1. ordered InAs0.25P0.75 (P-43m, No. 215), Sb at the P position (Sb_P), ordered alloy, chemical potentials referenced to the elemental phases: rev-vdW-DF2 with HSE06 band edges (remark: not checked against measurements) formation energy with Fermi level in mid gap 0.68 eV, most stable charge with Fermi level in mid gap 0.00 e
2. zinc-blende ZnSe (F-43m), B on Zn's site, with the pure elements as reservoirs: r2SCAN with HSE06 band edges (remark: not checked against measurements) formation energy with Fermi level in mid gap 2.62 eV, most stable charge with Fermi level in mid gap 1 e
3. 3C-GaP, H at the P position (H_P), Δμ_i = 0 for all elements, relative to the elemental phases: HSE (remark: not checked against measurements) formation energy with Fermi level in mid gap 3.48 eV, most stable charge with Fermi level in mid gap 0.00 e, formation energy with Fermi level at valence band top (charge +2) 1.90 eV, formation energy with Fermi level at valence band top (charge 0) 3.48 eV, formation energy with Fermi level at valence band top (charge -1) 5.06 eV, formation energy with Fermi level at valence band top (charge -2) 6.80 eV
4. YAG (Y3Al5O12), Ti at an interstitial site (Ti_i), Δμ_i = 0 for all elements, relative to the elemental phases: rev-vdW-DF2 with HSE06 band edges (remark: a lower state may be missing; an unsure finite-size correction; not checked against measurements) formation energy with Fermi level in mid gap 1.53 eV, most stable charge with Fermi level in mid gap 3 e
5. hexagonal InN, Zr at the In position (Zr_In), Δμ_i = 0 for all elements, relative to the elemental phases: r2SCAN with HSE06 band edges (remark: an unsure finite-size correction; not checked against measurements) formation energy with Fermi level in mid gap -4.87 eV, most stable charge with Fermi level in mid gap 1 e
6. B4C (Cm, No. 8), H at the C position (H_C), Wyckoff 2a site with 4 B neighbours, mean distance 1.56 Å, chemical potentials set to the elemental phases: r2SCAN with HSE06 band edges (remark: not checked against measurements) formation energy with Fermi level in mid gap 1.85 eV, most stable charge with Fermi level in mid gap -1 e
7. α-SnO (P4/nmm), H on O's site, with the pure elements as reservoirs: rev-vdW-DF2 with HSE06 band edges (remark: an unsure finite-size correction; not checked against measurements) formation energy with Fermi level in mid gap 3.79 eV, most stable charge with Fermi level in mid gap 1 e
8. ordered Ge0.25Si0.75 (P-4m2, No. 115), Co at an interstitial site (Co_i), ordered alloy, chemical potentials referenced to the elemental phases: rev-vdW-DF2 with HSE06 band edges (remark: a lower state may be missing; not checked against measurements) formation energy with Fermi level in mid gap 1.58 eV, most stable charge with Fermi level in mid gap 0.00 e
9. B-Ta2O5 (C2/c), B on Ta's site, with the pure elements as reservoirs: r2SCAN with HSE06 band edges (remark: not checked against measurements) formation energy with Fermi level in mid gap 5.30 eV, most stable charge with Fermi level in mid gap -2 e
10. ZnTe (F$\bar{4}$3m, no. 216), B substituting for Zn, with the pure elements as reservoirs: r2SCAN+rVV10 with HSE06 band edges (remark: not checked against measurements) formation energy with Fermi level in mid gap 3.13 eV, most stable charge with Fermi level in mid gap 1 e
11. rhombohedral perovskite LaAlO3, Si at the Al position (Si_Al), Δμ_i = 0 for all elements, relative to the elemental phases: HSE (remark: not checked against measurements) formation energy with Fermi level in mid gap 0.80 eV, most stable charge with Fermi level in mid gap 1 e, formation energy with Fermi level at valence band top (charge +1) -1.91 eV
12. α-GeTe (R3m, No. 160), As at an interstitial site (As_i), Δμ_i = 0 for all elements, relative to the elemental phases: rev-vdW-DF2 with HSE06 band edges (remark: a lower state may be missing; not checked against measurements) formation energy with Fermi level in mid gap 1.89 eV, most stable charge with Fermi level in mid gap -1 e
13. 3C-SiC (F-43m), interstitial N, with the pure elements as reservoirs: HSE (remark: a lower state may be missing; not checked against measurements) formation energy with Fermi level in mid gap 4.41 eV, most stable charge with Fermi level in mid gap 1 e, formation energy with Fermi level at valence band top (charge +2) 2.88 eV, formation energy with Fermi level at valence band top (charge +1) 3.30 eV, formation energy with Fermi level at valence band top (charge 0) 4.42 eV, formation energy with Fermi level at valence band top (charge -1) 6.64 eV
14. α-quartz SiO2 (P3221), interstitial Na, with the pure elements as reservoirs: rev-vdW-DF2 with HSE06 band edges (remark: a lower state may be missing; not checked against measurements) formation energy with Fermi level in mid gap -1.06 eV, most stable charge with Fermi level in mid gap 1 e
15. tetragonal perovskite BaTiO3, Fe at the Ti position (Fe_Ti), Δμ_i = 0 for all elements, relative to the elemental phases: HSE (remark: the perfect host is probably unstable at 0 K; a hybrid suits this metal reservoir poorly; not checked against measurements) formation energy with Fermi level in mid gap 5.29 eV, most stable charge with Fermi level in mid gap -1 e, formation energy with Fermi level at valence band top (charge +2) 5.38 eV, formation energy with Fermi level at valence band top (charge +1) 5.79 eV, formation energy with Fermi level at valence band top (charge -1) 6.98 eV, formation energy with Fermi level at valence band top (charge -2) 9.49 eV
16. cristobalite-like GeSe2 (I-42d, No. 122), Si at the Se position (Si_Se), Δμ_i = 0 for all elements, relative to the elemental phases: HSE (remark: not checked against measurements) formation energy with Fermi level in mid gap 2.34 eV, most stable charge with Fermi level in mid gap 0.00 e, formation energy with Fermi level at valence band top (charge +2) 1.14 eV, formation energy with Fermi level at valence band top (charge 0) 2.34 eV, formation energy with Fermi level at valence band top (charge -2) 5.44 eV
17. ordered Ga0.125Al0.875N (Cm, No. 8), Zn at an interstitial site (Zn_i), ordered alloy, chemical potentials referenced to the elemental phases: HSE (remark: a lower state may be missing; not checked against measurements) formation energy with Fermi level in mid gap 5.81 eV, most stable charge with Fermi level in mid gap 2 e, formation energy with Fermi level at valence band top (charge +2) 0.58 eV, formation energy with Fermi level at valence band top (charge 0) 8.19 eV, formation energy with Fermi level at valence band top (charge -2) 18.37 eV
18. zinc-blende GaSb, Ti at the Ga position (Ti_Ga), Δμ_i = 0 for all elements, relative to the elemental phases: HSE (remark: an unsure finite-size correction; a hybrid suits this metal reservoir poorly; not checked against measurements) formation energy with Fermi level in mid gap 0.85 eV, most stable charge with Fermi level in mid gap 0.00 e, formation energy with Fermi level at valence band top (charge 0) 0.85 eV, formation energy with Fermi level at valence band top (charge -1) 1.38 eV
19. zinc-blende CdS (F-43m), Hf on Cd's site, with the pure elements as reservoirs: HSE (remark: a hybrid suits this metal reservoir poorly; not checked against measurements) formation energy with Fermi level in mid gap -2.21 eV, most stable charge with Fermi level in mid gap 2 e, formation energy with Fermi level at valence band top (charge +2) -4.32 eV
20. zinc-blende BP (F-43m), interstitial Cl, with the pure elements as reservoirs: rev-vdW-DF2 with HSE06 band edges (remark: a lower state may be missing; not checked against measurements) formation energy with Fermi level in mid gap 7.19 eV, most stable charge with Fermi level in mid gap 1 e
21. α-Si3N4 (P31c, No. 159), Cr at the Si position (Cr_Si), at the 6c position, 4 × N at ⟨d⟩ = 1.74 Å, Δμ = 0 for every species exchanged, relative to its elemental phase: HSE (remark: a hybrid suits this metal reservoir poorly; not checked against measurements) formation energy with Fermi level in mid gap 2.62 eV, most stable charge with Fermi level in mid gap -1 e, formation energy with Fermi level at valence band top (charge +1) 2.40 eV, formation energy with Fermi level at valence band top (charge 0) 2.75 eV, formation energy with Fermi level at valence band top (charge -1) 5.68 eV
22. Cu2O (Pn-3m, No. 224), Gd at the Cu position (Gd_Cu), Δμ_i = 0 for all elements, relative to the elemental phases: r2SCAN with HSE06 band edges (remark: not converged with the cell's size; the guest's 4f shell is frozen; not checked against measurements) formation energy with Fermi level in mid gap -3.15 eV, most stable charge with Fermi level in mid gap 2 e
23. CaF2 (Fm-3m), S on F's site, with the pure elements as reservoirs: r2SCAN with HSE06 band edges (remark: not checked against measurements) formation energy with Fermi level in mid gap 7.49 eV, most stable charge with Fermi level in mid gap 0.00 e
24. CuAu-I Ga0.5Al0.5As, Gd at the Ga position (Gd_Ga), ordered alloy, chemical potentials referenced to the elemental phases: r2SCAN with HSE06 band edges (remark: the guest's 4f shell is frozen; not checked against measurements) formation energy with Fermi level in mid gap -0.49 eV, most stable charge with Fermi level in mid gap 0.00 e
25. C-type Sc2O3, Hf at the Sc position (Hf_Sc), at the 24d position, 6 × O at ⟨d⟩ = 2.12 Å, all Δμ = 0 relative to the elements: HSE (remark: a hybrid suits this metal reservoir poorly; not checked against measurements) formation energy with Fermi level in mid gap -0.54 eV, most stable charge with Fermi level in mid gap 1 e, formation energy with Fermi level at valence band top (charge +1) -3.40 eV
26. zinc-blende Ge0.5Si0.5, Pd at the Si position (Pd_Si), Δμ_i = 0 for all elements, relative to the elemental phases: r2SCAN with HSE06 band edges (remark: not checked against measurements) formation energy with Fermi level in mid gap 1.16 eV, most stable charge with Fermi level in mid gap 0.00 e
27. tetragonal PbTiO3 (P4mm, No. 99), Mo at the Ti position (Mo_Ti), Δμ_i = 0 for all elements, relative to the elemental phases: HSE (remark: a hybrid suits this metal reservoir poorly; not checked against measurements) formation energy with Fermi level in mid gap 3.94 eV, most stable charge with Fermi level in mid gap 1 e, formation energy with Fermi level at valence band top (charge +2) 0.82 eV, formation energy with Fermi level at valence band top (charge +1) 2.36 eV, formation energy with Fermi level at valence band top (charge 0) 4.75 eV
28. t-ZrO2, Na at the Zr position (Na_Zr), Δμ_i = 0 for all elements, relative to the elemental phases: r2SCAN with HSE06 band edges (remark: not checked against measurements) formation energy with Fermi level in mid gap 7.05 eV, most stable charge with Fermi level in mid gap -3 e
29. ceria (CeO2) (Fm-3m), Mo on Ce's site, with the pure elements as reservoirs: rev-vdW-DF2 with HSE06 band edges (remark: not checked against measurements) formation energy with Fermi level in mid gap 4.34 eV, most stable charge with Fermi level in mid gap 2 e
30. zircon (ZrSiO4), Y at the Zr position (Y_Zr), Δμ_i = 0 for all elements, relative to the elemental phases: rev-vdW-DF2 with HSE06 band edges (remark: not checked against measurements) formation energy with Fermi level in mid gap 0.35 eV, most stable charge with Fermi level in mid gap -1 e
31. ZnInGaO4 (R3m, No. 160), Mg at the Zn position (Mg_Zn), Δμ_i = 0 for all elements, relative to the elemental phases: r2SCAN with HSE06 band edges (remark: not checked against measurements) formation energy with Fermi level in mid gap -2.61 eV, most stable charge with Fermi level in mid gap 0.00 e
32. HfO2 (P42/nmc), Ca on Hf's site, with the pure elements as reservoirs: rev-vdW-DF2 with HSE06 band edges (remark: not checked against measurements) formation energy with Fermi level in mid gap 2.14 eV, most stable charge with Fermi level in mid gap -2 e